DFT results

Ca16Cr15MoO48 (P-1) / r2SCAN+U (remark: the magnetic order is undecided) / net magnetic moment μ 0.05 μB per atom
HfTeS (P-3m1, No. 164) / rev-vdW-DF2 / net magnetic moment μ 0.00 μB per atom
Ti4NbGe3 (I4/mcm, No. 140) / r2SCAN meta-GGA / net magnetic moment μ 0.00 μB per atom
MgGa2Te4 (I-4) / r2SCAN meta-GGA / net magnetic moment μ 0.00 μB per atom
Mn2Fe3W(PO4)6 (R3, No. 146) / r2SCAN+U / net magnetic moment μ 0.11 μB per atom
ScCoGe2 (Pbam, No. 55) / r2SCAN meta-GGA / net magnetic moment μ 0.05 μB per atom
HgReO4 (P21/c, No. 14) / r2SCAN+rVV10 / net magnetic moment μ 0.00 μB per atom
Mg4PdGa3 (Pmm2, No. 25) / r2SCAN meta-GGA / net magnetic moment μ 0.00 μB per atom
Sb4(TeO4)(PO4)3 (Cm, No. 8) / vdW-DF-cx (remark: the magnetic order is undecided) / net magnetic moment μ 0.04 μB per atom
Ti2Al3 (P4/m, No. 83) / r2SCAN meta-GGA / net magnetic moment μ 0.00 μB per atom
PdB12S11O54 (P1, No. 1) / r2SCAN+rVV10 / net magnetic moment μ 0.03 μB per atom
Ba8In8O19 (Cm, No. 8) / HSE06 hybrid DFT / net magnetic moment μ 0.00 μB per atom